First-principles data

Formula & Space group & System & Method & Remark & Result \\
\hline
InAl$_2$Sb$_3$ & Imm2 & [010], [100] shear strain component = +0.75% & PBE0@PBE & - & calculated E$_g$ (direct) 1.996 eV \\
RbCdInI$_4$Br$_2$ & C2 & +1.5% (001) biaxial strain & vdW-DF2 & doubtful: it relaxed to a cell whose proportions differ from the given one's by over 8% & energy difference ΔE with respect to the unstrained lattice 1.482 meV per atom; average in-plane stress (tensile positive) 0.375 GPa \\